Calculated properties

PW6B95-D3(BJ)//ωB97X-D3(BJ) predicts that the reactant complex of the gas-phase reaction HN(CH3)2 + Si(OCH3)(OSiH3)3 → CH3OH + Si(OSiH3)3(N(CH3)2) (singlet; second reactant: a molecular model of a methoxy group; surface modeled: silica) (remark: not checked against measurements) has an enthalpy at 298 K relative to the separated reactants of -28.9 kJ/mol.

HSE06 on r2SCAN geometries gives a Ga atom (neighbours O at 1.85, 1.87, 1.93 and 1.96 Å; nearest metal Ga at 2.85 Å; 2.28 Å from the defect) at an O vacancy holding one H (charge 0; as H on metal; the missing O was bonded to 3 Ga; nearest metals Ga at 1.7 Å, Ga at 2.2 Å, Ga at 2.3 Å, Zn at 3.2 Å and Ga at 3.5 Å) in amorphous Ga-Zn-O with Ga:Zn = 5:1 (remark: a learned potential made the glass; this form is never the stable one in HSE06) a net s spin on the atom (in its PAW sphere) of 0.015 electrons, a net p spin on the atom (in its PAW sphere) of 0.024 electrons and a net d spin on the atom (in its PAW sphere) of 0.013 electrons.

r2SCAN with a full core hole predicts that an O atom (of a hydroxyl; neighbours Ga at 1.92 Å (which has 5 O), Zn at 2.00 Å (4 O); H at 0.995 Å; 1.0 Å from the defect) at interstitial H (charge +1; as a hydroxyl; nearest metals Ga at 2.3 Å, Zn at 2.5 Å, Zn at 2.9 Å, In at 3.0 Å and In at 3.1 Å) in amorphous 2:2:1 indium-gallium-zinc oxide (1 eV broadening applied, energy calibrant: measured ZnO peak) (remark: such values missed their lab check; a learned potential made the glass) has an onset of the O K-edge absorption (where the cross-section reaches 0.25 Mb) of 534.06 eV, a centroid of the O K-edge absorption (over 528 to 548 eV) of 539.26 eV, a peak energy of the O K-edge absorption (1st of 2 peaks) of 535.7 eV and a peak energy of the O K-edge absorption (2nd of 2 peaks) of 539.0 eV.

DFT-r2SCAN predicts that the Cl interstitial in NiSi (Pnma) (remark: not checked against measurements; a host atom left its site as it relaxed) has a formation energy relative to that of Cl's most stable site (extreme Ni-rich limit, where a native defect costs no energy) of 3.85 eV, a formation energy relative to that of Cl's most stable site (extreme Si-rich limit, where a native defect costs no energy) of 2.17 eV and a formation energy relative to that of Cl's most stable site (chemical potentials midway between their two extremes) of 2.80 eV.

HSE06 (relaxed in HSE06) predicts that interstitial H in amorphous Ga-Zn oxide (Ga:Zn = 1:1) (remark: a learned potential made the glass; not checked against measurements; some of its traps are shallow in r2SCAN, and may ionise in a larger cell) has a standard deviation over sites of the energy as a hydroxyl beside two trapped electrons less that as a hydride (charge -1) of 0.42 eV.

optB88-vdW//rev-vdW-DF2 predicts that cyclo[C(CH)CHCHCHCH]* + O* → cyclo[C(C)CHCHCHCH]* + OH* on Ir(211) (remark: the same calculation in rev-vdW-DF2 missed its lab check) has an activation barrier from the separately adsorbed reactants of 1.49 eV.

r2SCAN-D4//PBE0-D3(BJ) predicts that the gas-phase reaction SnMe3(OEt) → SnHMe3 + MeCHO (remark: not checked against measurements) has a reaction enthalpy at 298 K of 97.3 kJ/mol.

rev-vdW-DF2//r2SCAN+rVV10 predicts that the reaction Cl* + H* → HCl(g) (recombinative desorption) at the two atoms of one dimer (Si-Cl and Si-H) on H-terminated Si(001)-(2×1) apart from the reaction site, with one subsurface C atom directly below the reaction site (2.36 nm² surface cell) (remark: r2SCAN+rVV10 missed its lab check on barriers; no saddle was found) has an activation barrier of 2.90 eV.